Computed values

An O atom (in C2H7NOSb; bonded to H and Sb; accepting an H bond from O) of the adsorbed product of the step O-Sb(NMe2)2* + H2O → O-Sb(NMe2)(OH)* + HNMe2 (earlier: Sb(NMe2)3 binds at O-H and loses NMe2 as HNMe2) on (101) surface of α-cristobalite SiO2 with a single-silanol density of 4.9 nm⁻² (adsorbed at an areal density of 0.61/nm²) was studied in r2SCAN ΔSCF on r2SCAN+rVV10 geometries (remark: its lab check passed, but had no case like this; the product may have lower forms), where its initial-state contribution to the O 1s core-level shift relative to the substrate peak equals 0.49 eV.
An O atom (in CO; bonded to C) of reacted CO (inserted into a surface Ge-Si bond) on Si0.5Ge0.5(100), with OH on each dimer's Si and H on its Ge, on alternate sides of the row (coverage 0.82 per nm²) was studied in r2SCAN ΔSCF on r2SCAN+rVV10 geometries (remark: not checked against measurements; one random arrangement of the alloy; other products may be lower), where its initial-state term of ΔEB(O 1s) relative to O attached to C in CO gas equals -2.37 eV.
The yttrium-magnesium pair (YHf–MgHf) in monoclinic HfO2 (charge -1, atom: O with 1 O at 1.50 Å, 1 Mg at 2.08 Å, 1 Hf at 2.21 Å and 1 Y at 2.85 Å, 2.1 Å from the defect) was studied in r2SCAN ΔSCF (remark: such values missed their lab check), where its initial-state contribution to the O 1s core-level shift relative to the same site in the perfect crystal equals 1.90 eV.
Within r2SCAN ΔSCF on r2SCAN+rVV10 geometries, an O atom (bonded to O, and to O of the surface) of intact adsorbed O3 on ZrO2(-111) (monoclinic, clean surface) (adsorbed at an areal density of 0.75/nm²) (remark: not checked against measurements) is found to have an oxygen 1s binding energy shift excluding final-state relaxation (measured from O bonded to one neighbouring O in O3 vapour) of 0.85 eV.
Within PBEsol ΔSCF on HSE06 geometries, an O atom (bonded to 1 C at 1.34 Å and 1 Si at 1.64 Å with an angle of 139°; bonded to the added C; 1.3 Å into the amorphous SiO2 from the interface) at interstitial C (charge -1; spin moment 1 μB; 1.2 Å into the amorphous SiO2 from the interface) in a stack of SiO2 on 4H-SiC(1-100) (remark: atoms' shifts narrowly missed their lab check; one small model of the interface) is found to have an initial-state O 1s CLS vs. the mean line of the defect-free a-SiO2 interior of -0.02 eV and a final-state shift ΔEFS(O 1s) vs. the mean line inside a-SiO2 without the defect of -0.70 eV.
A surface O atom (bonded to O and 5 La; 3.5 Å below the adsorbate-free surface's top heavy atom) beside reacted XeF2 (split into Xe (with no bond to the surface) and 2 × F (on La)) on hydroxylated (0001) surface of hexagonal La2O3 with 10.0 OH groups per nm² (adsorbed at an areal density of 0.83/nm²) was studied in r2SCAN ΔSCF on r2SCAN+rVV10 geometries (remark: its lab check passed, but had no case like this; one of several forms of this termination; the surface is metastable, as it has a lower form; the substrate's O line converged slowly; other products may be lower), where its initial-state contribution to the O 1s core-level shift relative to the substrate peak equals 2.65 eV.
Within r2SCAN ΔSCF on r2SCAN+rVV10 geometries, an O atom (bonded to C, and to Ga of the surface) of intact adsorbed HCOOH on clean GaAs(110) (adsorbed at an areal density of 0.74/nm²) (remark: not checked against measurements) is found to have an initial-state term of ΔEB(O 1s) relative to O attached to C in HCOOH gas of 1.83 eV.
Within r2SCAN ΔSCF on r2SCAN+rVV10 geometries, an O atom (in CH3AlClO3; bonded to O and Al; accepting an H bond from O) of the adsorbed product of the step O-AlMeCl* + O3 → O-AlCl(OOOMe)* (earlier: AlMe2Cl monomer binds at O-H and loses Me as CH4) on hydroxyl-terminated α-Al2O3(0001) at a bridging OH coverage of 15.3 nm⁻² (adsorbed at an areal density of 0.73/nm²) (remark: not checked against measurements; the product may have lower forms) is found to have an oxygen 1s binding energy shift excluding final-state relaxation (measured from O bonded to one neighbouring O in O3 vapour) of -3.76 eV.